| Compound | System | Functional | WBI of the Cd–S bond to the leaving group | IAO-derived charge of the cadmium center [e] | Leaving-sulfur IAO charge [e] | Cd–Cl Wiberg index for the newly created bond |
|---|---|---|---|---|---|---|
| CdS cluster model Cd(OH)(H2O)2-SH in the intermediate state of its Cd–S bond-breaking reaction with HCl in water | 3 further explicit waters, etchant at 1 mol/L, its parts already together, a path on which the metal first binds the new group; at this point: with the bond whole and a new group other than water on the metal | ωB97M-V/SMD//B3LYP-D4 | 0.39 | 1.43 | -0.76 | 0.25 |